Computed values

With r2SCAN on r2SCAN+rVV10 geometries, we obtain for a surface W atom (bonded to 10 W, and to O of the adsorbate; 0.1 Å above the adsorbate-free surface's top heavy atom; one of 3 alike) beside reacted Si(nPr)(OMe)3 (split into C5H13O2Si (on W) and CH3O (on W)) on bare W(110) surface (surface coverage 0.67 nm⁻²) (remark: other products may be lower) a Bader charge of W (ground state) of 0.29 e, a Bader charge of W (with the core hole, counting its charge) of -0.30 e and a range of the initial-state W 4f7/2 shifts over the like atoms (highest less lowest) of 0.35 eV.

With DFT-r2SCAN, we obtain for the W_{i} defect in Ta4N5 (space group I4/m) a Bader charge of W of 1.44 e, a magnetic moment of W of 0.26 μB, a relaxation volume of 6.3 Å³ and a shortest W-N distance of 2.17 Å.

With DFT-r2SCAN, we obtain for vacancy-assisted W migration in TaN (space group P-62m) (occupying the Ta lattice site, associated with a missing Ta atom) a Bader charge of W (at the transition state) of 1.57 e, a magnetic moment of W (at the transition state) of 0 μB, a relaxation volume (at the transition state) of -2.2 Å³ and a shortest W-N distance (at the transition state) of 2.13 Å.

With r2SCAN on r2SCAN+rVV10 geometries, we obtain for a W atom (in Cl5W; bonded to 5 Cl, and to O of the surface) of reacted WCl6 (split into Cl5W (on Hf and O) and Cl (on Hf)) on amorphous HfO2 with 6.7 OH groups/nm² (surface coverage 0.84 nm⁻²) (remark: one small patch, and a learned potential made the glass; other products may be lower) a Bader charge of W (ground state) of 2.60 e.

Calculations on H_{i}–Mo_{W} in 2H-WSe2 (2H polytype, at the measured lattice, charge +1, atom: W with 1 H at 1.91 Å and 6 Se at 2.52 to 2.55 Å, 1.9 Å from the defect) with DFT-r2SCAN yield a Bader charge of W (ground state) of 1.17 e and a change in the Bader charge of W (from the perfect crystal) of 0.09 e.

With DFT-r2SCAN, we obtain for vacancy-assisted W migration in TaB2 (space group P6/mmm) (occupying the Ta lattice site, associated with a missing Ta atom) a Bader charge of W (in the lowest state) of 1.05 e, a magnetic moment of W (in the lowest state) of 0 μB, a relaxation volume (in the lowest state) of -5.7 Å³, a shortest W-B distance (in the lowest state) of 2.40 Å and a shortest W-Ta distance (in the lowest state) of 3.08 Å.

With DFT-r2SCAN, we obtain for an extra W atom in amorphous Cu50Zr50 (relaxed from the largest voids, mean over sites) (remark: a learned potential made the glass) a Bader charge of W (at the easiest hop's saddle) of -1.28 e, a Bader volume of W (at the easiest hop's saddle) of 23.8 Å³, a magnetic moment of W (at the easiest hop's saddle) of 0 μB and a distance from W to its nearest atom (at the easiest hop's saddle) of 2.52 Å.

With r2SCAN on r2SCAN+rVV10 geometries, we obtain for a W atom (in F5W; bonded to 5 F, and to O of the surface) of the adsorbed product of the step O-H* + WF6 → O-WF5* + HF on wurtzite ZnO(10-10) hydroxylated to 3.0 terminal and 3.0 bridging OH plus 3.0 adsorbed H2O per nm² (surface coverage 0.75 nm⁻²) (remark: the product may have lower forms) a Bader charge of W (ground state) of 3.31 e.

Calculations on a W atom (bonded to O and 4 Cl, and to O of the surface) of intact adsorbed WOCl4 on clean α-Al2O3(0001) surface (surface coverage 0.73 nm⁻²) with r2SCAN on r2SCAN+rVV10 geometries (remark: partly dissociated, with a bond stretched by over 18%; at best metastable, as a reacted form is lower; a bond of the surface opens) yield a Bader charge of W (ground state) of 2.72 e.

Calculations on a single interstitial W atom in a-Ta3N5 (charge state +6, averaged over the lowest-energy site in each cell) with DFT-r2SCAN (remark: a learned potential made the glass) yield a Bader charge of W of 2.62 e and a net spin moment of 0.0 μB.

Calculations on a W atom (in F5W; bonded to 5 F, and to S of the surface) of the adsorbed product of the step S-H* + WF6 → S-WF5* + HF on Ge(100)-(2×1), with one SH and one H on each dimer, and every SH on the same side of the row (coverage 0.78 per nm²) with r2SCAN on r2SCAN+rVV10 geometries (remark: the product may have lower forms) yield a Bader charge of W (ground state) of 3.10 e.

With DFT-r2SCAN, we obtain for one additional W atom in normal-density a-SiO2 (bond-switching model) (+1 charge state, average over supercells) (remark: the glass is a bond-switching model) a Bader charge of W (at the start of migration) of 1.39 e, a net spin moment (at the start of migration) of 2 μB, a distance from W to its nearest atom (at the start of migration) of 1.75 Å and a strain energy of the glass (at the start of migration) of 8.32 eV.